Formula	System	Method	Remark	Binding energy of the occupied level numbered 1 from the HOMO, degenerate sets counted once [eV]	Binding energy of the occupied level numbered 2 from the HOMO, degenerate sets counted once [eV]	Binding energy of the occupied level numbered 3 from the HOMO, degenerate sets counted once [eV]	Binding energy of the occupied level numbered 4 from the HOMO, degenerate sets counted once [eV]	Binding energy of the occupied level numbered 5 from the HOMO, degenerate sets counted once [eV]	Binding energy of the occupied level numbered 6 from the HOMO, degenerate sets counted once [eV]
gaseous IrH(chd)	name: (1,3-cyclohexadiene)hydridoiridium	G0W0@ωB97X-D3(BJ)//ωB97X-D3(BJ)	not checked against measurements	7.7	8.2	8.5	8.8	10.2	10.7
gaseous MoCl2(NCMe)	name: (acetonitrile)dichloromolybdenum	G0W0@ωB97X-D3(BJ)//ωB97X-D3(BJ)	not checked against measurements	8.6	9.4	9.9	11.7	12.1	12.1